{"compound": "β-tin Si", "method": "vdW-DF-cx", "density of states within about 0.2 eV of the Fermi level [states/eV per atom]": 0.359, "mean Fermi velocity [10⁵ m/s]": 12.52}